Simulation summary

orthorhombic TiNbWCo9 (Amm2), Ir at the Co position (next to 8 Co, 2 Nb and 2 W), substitution level 1/18; r2SCAN meta-GGA; ΔE_sub: -0.63 eV
Pt2B (P63/mmc), Pb substituting for Pt, 1 in 16; WC (remark: doubtful: it includes the strain energy of another functional's geometry); ΔE_sub: 1.27 eV
orthorhombic WMo3Se4Te4 (Pmm2), In at the Mo position (site 3 of 3), substitution level 1/6; r2SCAN meta-GGA (remark: doubtful: it includes the strain energy of another functional's geometry); ΔE_sub: 3.58 eV
trigonal HfZr3Sb2P2 (P3m1), Br at the P position (next to 3 Hf and 3 Zr), substitution level 1/8; HSE06 hybrid DFT; ΔE_sub: 3.09 eV
tetragonal Mg2CdZn2O5 (I-4m2), Au at the Mg position, substitution level 1/10; PET-OMat-S (machine-learned potential); ΔE_sub: 6.25 eV
monoclinic RhIr2Te6 (C2/m), Sb at the Ir position, substitution level 1/12; DFT-LDA (remark: doubtful: it includes the strain energy of another functional's geometry); ΔE_sub: 1.14 eV
Hf2ZrNi2Si3 (C2/m), Pd substituting for Ni (site 1 of 2), 1 in 12; MACE-MPA-0 (machine-learned potential); ΔE_sub: 0.13 eV
Ni2In3 (P-3m1), Na substituting for Ni, 1 in 12; r2SCAN+rVV10; ΔE_sub: 1.65 eV
monoclinic Cu2CoCrO4 (C2/m), vanadium at the Cr position, substitution level 1/4; GAM (remark: doubtful: it includes the strain energy of another functional's geometry); ΔE_sub: -0.23 eV
orthorhombic SrCuO2, Nb at the Cu position, substitution level 1/8; DFT (PBEsol); ΔE_sub: -3.68 eV
Heusler MnCo2Ge, Zn at the Mn position, substitution level 1/8; PET-OMat-S (machine-learned potential); ΔE_sub: 0.54 eV
orthorhombic Ba3Sn2O7 (Cmmm), Cl at the O position (site 4 of 4), substitution level 1/14; DFT-LDA (remark: doubtful: it includes the strain energy of another functional's geometry); ΔE_sub: 1.32 eV
ilmenite-type magnesium titanate, Pd at the Ti position, substitution level 1/8; DFT (PBEsol); ΔE_sub: 8.52 eV
chalcopyrite cadmium silicon arsenide, Nb at the Cd position, substitution level 1/10; MACE-MPA-0 (machine-learned potential); ΔE_sub: 0.78 eV
orthorhombic Au5Ag (Cmmm), Cu at the Ag position, substitution level 1/6; r2SCAN meta-GGA; ΔE_sub: 0.20 eV
trigonal Ti2Ni3CuAl2 (P3m1), Ag at the Ni position (next to 3 Al, 1 Cu, 3 Ni and 4 Ti), substitution level 1/12; DFT (PBEsol); ΔE_sub: 1.44 eV
ZrGa2-type TiAl2, Ru at the Al position (site 1 of 3), substitution level 1/24; DFT (PBEsol); ΔE_sub: -0.13 eV
triclinic bismuth niobate, Si at the Bi position (6-fold site), substitution level 1/4; HSE06 hybrid DFT; ΔE_sub: -1.03 eV
Mo2RuCu (P4mm), Pb substituting for Mo (next to 2 Cu, 8 Mo and 4 Ru), 1 in 16; rev-vdW-DF2 (remark: doubtful: it includes the strain energy of another functional's geometry); ΔE_sub: 2.27 eV
tetragonal Mg3TaIr4 (P4/mmm), Pt at the Ir position, substitution level 1/16; PET-OMat-S (machine-learned potential); ΔE_sub: -0.52 eV
tetragonal NbIr4Al5 (P4/mmm), Sn at the Al position (site 3 of 3), substitution level 1/20; DFT (PBEsol); ΔE_sub: 2.82 eV
tavorite VPO4F, Ti at the vanadium position, substitution level 1/4; HSE06 hybrid DFT (remark: doubtful: it includes the strain energy of another functional's geometry); ΔE_sub: -2.14 eV
cubic K2HfTaO6 (Fm-3m), Y at the K position, substitution level 1/8; HSE06 hybrid DFT; ΔE_sub: -9.28 eV
monoclinic PtNi3Si4 (P21/m), Zn at the Si position (next to 6 Ni and 2 Si), substitution level 1/16; DFT (PBEsol); ΔE_sub: 0.56 eV